First-principles data

## Y4ZnMgO8 (space group F-43m)
HSE06 results
energy of formation: -3.11 eV per atom

## TeOS (space group P21/m)
r2SCAN+D3(BJ) results
highest zone-centre vibration of the computed cell: 620.3 cm⁻¹

## FeNaO6Cl (space group P312)
PBE0 results
theoretical band gap: 3.76 eV

## half-Heusler HfPtGe (space group F-43m)
PET-OMAD-S (machine-learned potential) results
shear modulus (Hill average): 58.56 GPa
Young's modulus (Hill average): 156.3 GPa
elastic constant C11: 212.7 GPa
elastic constant C12: 129.2 GPa
elastic constant C44: 73.49 GPa
Poisson's ratio (Hill average): 0.334